First-principles data

Q: What does r2SCAN+rVV10 give for the band of the torsion of OH bonded to Si (mixed with the N-C stretch of CH3 bonded to N; rock of CH3 bonded to C; one mode per cell) at the reacting site after the step O-H* + Hf(NEtMe)4 → O-Hf(NEtMe)3* + HNEtMe on α-cristobalite SiO2(101) with 4.9 single silanols per nm² (1.6 nm² cell) (remark: the product may have lower forms)?
A: The share of the named motion in the band is 25 %.

Task: estimate the rev-vdW-DF2 result for the reaction Hacac* → acac* + H* on Co/Si-terminated CoSi(100) (Hacac: acetylacetone (enol), acac: acetylacetonate) (remark: not checked against measurements).
Answer: reaction energy (each species adsorbed separately) -0.29 eV